Calculated properties

compound & space group & case & method & remark & result & observed \\
\hline
clean TiN(100) surface & - & MoCl5 adsorbed on a full inhibitor layer of butyltrihydroxysilane (bound by Si(nBu)(OH)3 → SiC4H11O3* + ½ H2; 5.6 per nm²), slab cell with a surface area of 1.78 nm² & optB88-vdW//r2SCAN+rVV10 & not checked against measurements; its electronic state is in doubt; the adsorbed precursor is ionized, so this holds only at about one per cell & molecular adsorption energy (negative if bound) -0.95 eV & - \\
Ni5Al3 & Cmmm & Ni vacancy, the 4e Ni site, with the a axis shorter than b & PBEsol + dilute-defect thermodynamics & not checked against measurements & effective defect formation energy in the stoichiometric compound at low temperature 1.19 eV & - \\
elementary step SiH$_3$F* → SiH$_3$* + F* on Si-terminated MoSi$_2$(10$\bar{1}$1) (hexagonal phase) & - & - & optB88-vdW//rev-vdW-DF2 & the same calculation in rev-vdW-DF2 missed its lab check & E$_{TS}$ − E$_{IS}$, with the adsorbed reactant as initial state 0.84 eV; apparent activation barrier, referenced to the gas-phase reactant 0.53 eV & - \\
the gas-phase dissociation Ni(PF3)3 → Ni(PF3)2 + PF3 & - & - & B2GP-PLYP-D3(BJ)//ωB97X-D3(BJ) & not checked against measurements & bond strength (BDE, 0 K) 1.80 eV & - \\
O vacancy near the interface between amorphous Al$_2$O$_3$ and bixbyite In$_2$O$_3$(001), Al$_2$O$_3$ on top & - & 4.7 Å into the bixbyite In2O3 from interface 1, at a site bonded to 4 In & TASK & one site in one model; the same calculation in HSE06 missed its lab check & +2/+1 transition level above the VBM of bixbyite In$_2$O$_3$ 2.10 eV; +1/0 transition level above the VBM of bixbyite In$_2$O$_3$ 2.22 eV & - \\
V_O + F near the interface of a-SiO$_2$ on a-InGaZnO$_4$ & - & 1.3 Å into the a-InGaZnO$_4$ from interface 1 & HSE & one site in one model; shallow levels aren't counted & stable charge state q for any E$_F$ in the a-InGaZnO$_4$ gap 1 e & - \\
OH adsorbed on Mo(110), with half a layer of O in threefold hollows (2×1) & - & coverage 0.89 per nm², intact & RPBE & not checked against measurements & adsorbate binding energy E$_b$ (more negative = stronger binding) -3.58 eV & - \\
fluorinated ($\bar{1}$11) surface of monoclinic HfO$_2$ with 18.3 F atoms per nm² & - & surface F atom (bonded to 2 Hf; 0.9 Å below the surface's top heavy atom; one of 9 alike) & HSE06 ΔSCF on r2SCAN+rVV10 geometries & its lab check passed, but had no case like this; the surface is metastable, as it has a lower form & fluorine 1s ionisation energy referred to the vacuum level and calibrated against one measured line 692.22 eV & - \\
a regular Al-O bond near the interface of Al2O3 on GaN(0001) & - & 1.6 Å into the amorphous Al2O3 from interface 1, the Ga face, (0001), of GaN against Al2O3, total charge 0, reaction: among the atoms of Al-O + H2, a step that breaks Ga-O, O-Al and H-H and forms Ga-H and O-H & HSE & one path at one site in one model; a more direct path may be much lower; not checked against measurements & energy of the transition state with respect to the neutral site plus free H$_2$ 1.76 eV & - \\
gaseous CrOF3 & - & name: trifluorooxochromium & ωB97X-D3(BJ) & - & distance between the chromium and oxygen atoms 1.515 angstrom; center-to-ligand d$_{min}$(Cr–F) 1.708 angstrom; center-to-ligand d$_{max}$(Cr–F) 1.715 angstrom; smallest angle between two Cr–F bonds at the same Cr atom 103 degrees; largest fluorine–chromium–fluorine bond angle 112 degrees; smallest F–Cr–O bond angle 105 degrees & - \\
Be + Rh system (two neutral atoms in free space) & - & lowest-lying state found, measured from the free-atom dissociation limit & scalar-relativistic PBE0 & not checked against measurements & pair interaction energy at an interatomic distance of 0.9 Å 45.78 eV; pair interaction energy at an interatomic distance of 1 Å 26.83 eV; pair interaction energy at an interatomic distance of 1.1 Å 15.58 eV; pair interaction energy at an interatomic distance of 1.2 Å 8.878 eV; pair interaction energy at an interatomic distance of 1.3 Å 4.421 eV; pair interaction energy at an interatomic distance of 1.4 Å 1.480 eV & - \\
a-SiO$_2$ with an OH site density of 4.1 sites/nm² & - & reaction O-H* + HfCl4 → O-HfCl3* + HCl at a full inhibitor layer of methanesulfonic acid (bound by MeSO3H + OH* → CH3SO3* + H2O; 3.4 per nm²), less one molecule per cell,, at a gas pressure of 10 Pa, in a 1.45 nm² simulation cell & transition-state theory on r2SCAN+rVV10 & not checked against measurements; one patch of a glass that a learned potential made; the slab has a lower form; with estimated vibrations & Arrhenius E$_a$ of the reaction from the adsorbed state at 250 °C 0.87 eV; log10 of the first-order pre-exponential factor for reaction of the adsorbed species in s⁻¹ at 250 °C 13.1; common logarithm of the forward reaction rate coefficient (per second, from the adsorbed state) at 250 °C 4.7; log10 of the reverse rate constant in s⁻¹ at 250 °C 11.3; log10 of the reaction probability per impingement at T = 250 °C -1.3 & - \\
gas-phase reaction GaCl(NH2)2 → Ga(NH2)2 + Cl & - & - & a collision-limit estimate on PBE0-D3(BJ) & not checked against measurements & common logarithm of an upper bound on the high-pressure-limit rate constant in s⁻¹ at 200 °C -31.8; common logarithm of an upper bound on the high-pressure-limit rate constant in s⁻¹ at 300 °C -23.4; common logarithm of an upper bound on the high-pressure-limit rate constant in s⁻¹ at 400 °C -17.5 & - \\
amorphous indium gallium zinc oxide with an atomic ratio of In:Ga:Zn = 4:2:3 & - & Zn atom (bonded to 4 O; 3.52 Å from the defect) at an O vacancy holding one H (charge -1; as H on metal; the missing O was bonded to 2 In and 2 Ga; nearest metals In at 1.5 Å, Zn at 1.7 Å, In at 2.3 Å, Ga at 2.8 Å and Ga at 3.7 Å) & HSE06 on r2SCAN geometries & such values missed their lab check; a learned potential made the glass; metals trap two of the electrons, and in HSE06 such forms are almost never as stable as charge +1 & QCC C_Q for Zn-67 -22.3 MHz & - \\
decomposition of surface-bound CN into carbon and N adatoms on Ni(111) & - & - & rev-vdW-DF2 & - & r(C···N) of the scissile bond in the transition structure 1.88 angstrom; transition-state imaginary-mode wavenumber with immobile slab atoms, sign dropped 507 1/cm; transition-state net Bader charge of the adsorbate -1.07 e; ZPE(TS) − ZPE(reactant state) -0.04 eV & - \\
Ru(0001) (clean surface) & - & trimethylaluminium adsorbed on a full inhibitor layer of acetic acid (bound by AcOH → C2H3O2* + ½ H2; 7.6 per nm²), at a gas pressure of 10 Pa, in a 1.57 nm² simulation cell & transition-state theory on rev-vdW-DF2//r2SCAN+rVV10 & not checked against measurements; the inhibitors move aside, over an unknown barrier; with estimated vibrations & lg θ$_{eq}$ for molecular adsorption at 250 °C, with no reactions considered -7.8 & - \\
the aqueous equilibrium [Ru(H2O)6]³⁺ + N2H4 ⇌ [Ru(N2H4)(H2O)5]³⁺ + H2O & - & ligand, in any protonation state: hydrazine & LC-ωPBE-D3(BJ)/SMD//B3LYP-D4 with no outer waters & the same calculation in ωB97M-V/SMD missed its lab check; the method's mean absolute error on like measurements is 8.8 log units & log10 of the complex formation constant at 25 °C 14.1 & - \\
wurtzite GaN co-doped with Sr (8.33% of cation sites) and Zr (8.33% of cation sites) & - & stress-free, one Ga$_{40}$Sr$_4$Zr$_4$N$_{48}$ SQS, most favourable unconstrained ferroelectric reversal path identified in a cell of 48 f.u. & GGA-PBEsol & not checked against measurements & ΔE$_{sw}$ (switching barrier) 86.6 meV per formula unit & - \\
rhombohedral Sb2Te3 & R-3m & Ta on Sb's site, with the pure elements as reservoirs & r2SCAN+rVV10 with HSE06 band edges & an unsure finite-size correction; not checked against measurements & defect formation enthalpy with the Fermi energy at midgap 0.15 eV; favored charge state for the Fermi level at the gap center 2 e & - \\
Rh_ad on Si-terminated RhSi(001) (MnP prototype) & - & without reconstruction, thermodynamically most stable termination & PBEsol + transition-state theory with r2SCAN vibrations & the same calculation in r2SCAN missed its lab check on pure metals' adatoms; its lowest form is Si vacancy plus Si adatom plus Rh adatom; may depend on the cell's size; may not be converged with the cell's size; this ideal face wouldn't be stable in equilibrium & log₁₀(D$_∥$ / cm² s⁻¹) of the defect at 300 °C, parallel to [010] -9.1; log10(δD_s / cm³ s⁻¹) at 100 °C along [010], stoichiometric crystal -25.7; log10(δD_s / cm³ s⁻¹) at 300 °C along [010], stoichiometric crystal -20.9; log10(δD_s / cm³ s⁻¹) at 400 °C along [010], stoichiometric crystal -19.6 & - \\
a shorted capacitor of polar (Pca21) ZrO2 (111) between Mo(111) electrodes & - & 6 cation planes thick, bcc Mo strained to fit the film, abrupt single-domain model, polarization counted from cubic fluorite & r2SCAN+rVV10 & not checked against measurements; the electrode is strained by up to 6.8% & P$_⊥$(mid-film)/P$_⊥$(bulk) 119 % & - \\
SrCd & Pm-3m & - & RPBE & - & cell length a 4.155 angstrom & a = 4.011 Å (CsCl type) \\
wurtzite GaN co-doped with Mg (33.3% of cation sites) and Ta (16.7% of cation sites) & - & zero external stress, random alloy modelled by one Ga$_{24}$Mg$_{16}$Ta$_8$N$_{48}$ SQS & r2SCAN+rVV10 & - & mean basal-plane Born effective charge of N (⊥ c) -2.63 e; mean BEC of N along c -2.81 e & - \\
an adlayer of CH2CHCH2 on Ni/Si-terminated NiSi(010) (axes b < a < c) & - & 1.16 nm² cell & rev-vdW-DF2 & not checked against measurements; lies above a mixture of thinner and denser layers in rev-vdW-DF2 & integral formation energy per adsorbate at 6.1 nm⁻², CH$_4$(g)/H$_2$(g) references 2.71 eV & - \\